DFT results

anatase (TiO<sub>2</sub>), Li in an interstitial position
functional: HSE06
remark: a lower state may be missing; this method missed its lab check
highest stable charge q: 1 e
minimum stable charge state: 0.00 e

monoclinic As<sub>2</sub>Se<sub>3</sub> (P2<sub>1</sub>/c), Y replacing As, 4e site, 3-fold Se coordination, ⟨d⟩ = 2.42 Å
functional: r2SCAN+rVV10 with HSE06 band edges
remark: a further charge may be stable
highest stable charge q: 2 e
minimum stable charge state: 0.00 e

zinc blende CdS (F-43m), Ga replacing Cd
functional: DD-RSH-CAM
remark: a further charge may be stable; this method missed its lab check
highest stable charge q: 1 e
minimum stable charge state: 0.00 e

ZB InAs, Zn in an interstitial position
functional: r2SCAN+rVV10 with HSE06 band edges
remark: a lower state may be missing; this method missed its lab check
highest stable charge q: 2 e
minimum stable charge state: 0.00 e

ordered Hf<sub>0.5</sub>Zr<sub>0.5</sub>O<sub>2</sub> (Cmmm), P replacing Zr
functional: DD-RSH-CAM
remark: this method missed its lab check
highest stable charge q: 1 e
minimum stable charge state: -1 e

zinc-blende CdTe (F-43m), Cu on Cd's site
functional: HSE06
remark: a further charge may be stable; this method missed its lab check
highest stable charge q: 0.00 e
minimum stable charge state: -1 e

β-Si<sub>3</sub>N<sub>4</sub>, Ce replacing Si
functional: HSE06
remark: the carriers may be the host's own; a charge may not be stable; not checked against measurements
highest stable charge q: 1 e

alpha-GeSe (Pnma), F replacing Se
functional: r2SCAN+rVV10 with HSE06 band edges
remark: this method missed its lab check
highest stable charge q: 1 e
minimum stable charge state: -1 e

zinc-blende AlAs (F-43m), Sb on Al's site
functional: HSE06
highest stable charge q: 2 e
minimum stable charge state: 0.00 e

cuprite Cu<sub>2</sub>O, Pt replacing Cu
functional: HSE06
highest stable charge q: 1 e
minimum stable charge state: -1 e

rhombohedral GeTe, Mg in an interstitial position
functional: DD-RSH-CAM
remark: a further charge may be stable; a lower state may be missing; this method missed its lab check
highest stable charge q: 2 e
minimum stable charge state: 0.00 e

α-As<sub>2</sub>Te<sub>3</sub> (C2/m), C in an interstitial position
functional: r2SCAN+rVV10 with HSE06 band edges
remark: a further charge may be stable; a charge may not be stable; a lower state may be missing; this method missed its lab check
highest stable charge q: 4 e

ordered InAs<sub>0.25</sub>P<sub>0.75</sub> (P-43m), Ti in an interstitial position, ordered phase of the alloy
functional: r2SCAN+rVV10 with HSE06 band edges
remark: a lower state may be missing; a charge may not be stable; a further charge may be stable
highest stable charge q: 4 e

3C-SiC, Sb replacing C
functional: HSE06
remark: a further charge may be stable; this method missed its lab check
highest stable charge q: 1 e
minimum stable charge state: 0.00 e

ZB GaAs, Ag in an interstitial position
functional: r2SCAN with HSE06 band edges
remark: a lower state may be missing
highest stable charge q: 1 e
minimum stable charge state: 0.00 e

CaF2 (Fm-3m), interstitial Na
functional: DD-RSH-CAM
remark: a lower state may be missing; the carriers may be the host's own; a further charge may be stable; this method missed its lab check
highest stable charge q: 1 e
minimum stable charge state: 0.00 e